Computed values

- BaCoF4 (No. 36): a test of r²SCAN+U's magnetic order (no splitting calculated) HSE06 mean altermagnetic band splitting 0.000 eV
- F5PbTl3 (No. 129): r²SCAN+rVV10 average volume per atom 18.8 Å³ per atom